DFT results

formula  system  functional  remark  optical permittivity perpendicular to c  optical permittivity along c
Na-doped wurtzite Zn₀.₆₇Mg₀.₃₃O with 8.33% cation substitution and compensating O vacancies on 4.17% of O sites  stress-free, one quasi-random Zn28Mg16Na4O46 cell  r2SCAN+rVV10  this method missed its lab check  3.58  3.64
wurtzite Al₀.₆₇Sc₀.₃₃N with 8.33% of the anions replaced by As  stress-free, one quasi-random Al32Sc16N44As4 cell  DFT-HSE06  the same calculation in r2SCAN+rVV10 missed its lab check  5.29  5.70
wurtzite GaN with 25% Ca and 12.5% Nb on the cation sublattice  stress-free, one quasi-random Ga30Ca12Nb6N48 cell  DFT-PBEsol  the same calculation in r2SCAN+rVV10 missed its lab check  6.66  6.65
wurtzite ZnO with Ca on 50% of the cation sites  stress-free, one quasi-random Zn24Ca24O48 cell  r2SCAN+rVV10  this method missed its lab check  3.63  3.63